Calculated properties

(010)-oriented orthorhombic PdNiSi2 surface (Pmc21), 17.5 Å film / PBE / electron work function 4.27 eV
monoclinic ordered Ti0.75Zr0.25S2 (P2/m) / LDA / D(E) averaged from about 0.4 eV below to about 0.4 eV above EF 0.205 states/eV per atom
anatase-type SnO2, titanium atom occupying a tin lattice site, 1 in 10 / LDA / unit-cell parameter a 3.947 angstrom / cell length c 10.21 angstrom / mean dopant–neighbour distance over the 6 closest atoms 1.963 angstrom / atomic volume change ΔΩ/Ω0 -1.560 %
NiFe, (101) film, about 10 Å thick ({111} on the underlying cubic axes) / r2SCAN / magnetic moment per atom 1.81 μB per atom
triclinic ordered In0.5Ga0.5P0.25Sb0.5As0.25 (P1) / r2SCAN (remark: doubtful: it includes the strain energy of another functional's geometry) / formation energy from the elements -0.30 eV/atom
monoclinic Fe3PtNi2 (C2/m) / PBEsol / unit-cell parameter a 8.103 angstrom / cell length b 3.579 angstrom / cell length c 5.113 angstrom / density 11.37 g cm⁻³ / mean nearest-neighbour distance 2.490 angstrom / β angle of the conventional unit cell 109.0 degrees
tetragonal YCd4SbS2O2 (P4/mmm) / PBE / formation energy from the elements -0.79 eV/atom
Bi-V / revPBE (remark: doubtful) / D(E) averaged from about 0.4 eV below to about 0.4 eV above EF 0.612 states/eV per atom
trigonal GeBi2Sb2Te7 (P-3m1), iodine atom occupying a tellurium lattice site (next to 3 Ge and 3 Sb), 1 in 21 / rev-vdW-DF2 / unit-cell parameter a 4.390 angstrom / cell length c 23.66 angstrom / mean dopant–neighbour distance over the 6 closest atoms 3.262 angstrom / atomic volume change ΔΩ/Ω0 1.214 %
monoclinic Cd5ZnS5Se (P2), arsenic atom occupying a sulfur lattice site (site 2 of 3), 1 in 10 / PBEsol / unit-cell parameter a 5.729 angstrom / cell length b 5.731 angstrom / cell length c 9.342 angstrom / mean dopant–neighbour distance over the 4 closest atoms 2.574 angstrom / atomic volume change ΔΩ/Ω0 0.809 %
monoclinic Sb4SeS3I4 (Pm) / PBE+D3 / calculated energy gap 1.40 eV
rhombohedral Mg3ZnN (R-3m) / PBE / D(E) averaged from about 0.4 eV below to about 0.4 eV above EF 0.315 states/eV per atom
trigonal HfSiC2 (P3m1), nitrogen atom occupying a carbon lattice site (next to 4 Si), 25% N / HSE06 / calculated largest energy gap near the Fermi level 1.004 eV / calculated HOMO-LUMO gap 0.000 eV
(110)-oriented Si-II surface, 11.8 Å film / WC / D(E) averaged from about 0.2 eV below to about 0.2 eV above EF 0.430 states/eV per atom
tetragonal Li4CaN2 (I41/amd) / PBEsol / formation energy from the elements -0.56 eV/atom
(11-20)-oriented rhombohedral Hf2CN surface (R-3m), 4.8 Å film / r2SCAN (remark: doubtful: it includes the strain energy of another functional's geometry) / surface energy γ 3.68 J/m²
AgCuAu2Sn2 (Cmcm) / PBE / calculated energy gap 0.00 eV
orthorhombic NbSn2 (Fddd) / PBE (remark: doubtful: it includes the strain energy of another functional's geometry) / formation energy from the elements -0.05 eV/atom
(100)-oriented PbFCl-type BaHCl surface, 11.1 Å film / rSCAN / ionisation energy 4.99 eV
orthorhombic ordered Mg0.5Zn0.5O (Pmn21) / PBE / unit-cell parameter a 3.301 angstrom / cell length b 5.673 angstrom / cell length c 5.244 angstrom
monoclinic ordered PbS0.8Se0.2 (C2/m), neutral copper interstitial defect, 30-atom cell, from the pure elements / PBEsol / formation enthalpy 1.27 eV
rhombohedral CrSiTe3 (R-3), two-dimensional crystal, 1 layer / r2SCAN+D3(BJ) / largest local spin magnetic moment μ_spin 3.321 Bohr magnetons
(11-20)-oriented trigonal LaLuO3 surface (P3m1), 7.5 Å film / PBEsol / calculated energy gap 2.79 eV; vs observed: bulk LaLuO3 (perovskite, Pnma): optical gap = 5.6 eV
trigonal AuCuGe2 (P-3m1) / PBE / unit-cell parameter a 3.967 angstrom / cell length c 5.284 angstrom / density 9.355 g cm⁻³ / mean nearest-neighbour distance 2.581 angstrom / separation of the closest pair of atoms 2.561 angstrom